Task: estimate the r²SCAN result for an O atom (bonded to 2 In and 2 Zn; 2.64 Å from the defect) at an O vacancy holding one H (charge +1; as H on metal; the missing O was bonded to 3 In; nearest metals In at 1.9 Å, In at 2.1 Å, In at 2.1 Å, Zn at 3.2 Å and Zn at 3.4 Å) in low-density amorphous InGaZnO₄ (4.75 g/cm³) (remark: not checked against measurements; a learned potential made the glass; without the cell's charged background, about 0.2 eV higher per unit of positive charge; with the core hole its sign may differ).
Answer: ΔE_B(O 1s, initial state) with respect to the pristine-film O average -0.10 eV and O 1s BE shift (initial state only, same atom, defective minus pristine) 0.20 eV